First-principles data

Within hybrid DFT (HSE06), HgGaPaO₅ (#15) is found to have a theoretical minimum direct energy gap of 3.86 eV, a theoretical band gap including spin-orbit coupling of 3.63 eV and a theoretical smallest direct gap including spin–orbit coupling (SOC) of 3.77 eV.
Within hybrid DFT (HSE06), Tl₂NpO₄ (#139) is found to have a theoretical minimum direct energy gap of 2.80 eV.